orthorhombic ordered Mg₀.₅Zn₀.₅LaIn (space group Cmcm, No. 63)
functional: DFT-HSE06
remark: doubtful: it includes the strain energy of another functional's geometry
formation energy: -0.43 eV per atom

CuAu-ordered In₀.₅Ga₀.₅Sb
functional: DFT-r2SCAN
formation energy: -0.22 eV per atom

CsSnI₂Br perovskite (space group P4/mmm, No. 123)
functional: DFT-r2SCAN
formation energy: -1.28 eV per atom

cubic Co-Ni compound CoNi (space group Pm3̄m, No. 221)
functional: DFT-PBEsol
formation energy: 0.17 eV per atom

rhombohedral Ge₃SeS₅ (space group R3, No. 146)
functional: RPA@r2SCAN
formation energy: -0.33 eV per atom

normal spinel Mg₂SnO₄ (space group Fd3̄m, No. 227)
functional: DFT-r2SCAN
formation energy: -2.52 eV per atom

monoclinic ordered Cs₂Cd₀.₅Zn₀.₅Sn (space group C2/m, No. 12)
functional: SG4
formation energy: -0.15 eV per atom

orthorhombic copper lead magnesium oxide (CuPbMg₂O₄) (space group Pmm2, No. 25)
functional: r2SCAN+rVV10
formation energy: -1.72 eV per atom